Computed values

## TiW$_2$ in Cmmm, no. 65
GGA-PBEsol results
DOS within ~0.2 eV of E$_F$: 0.979 states/eV per atom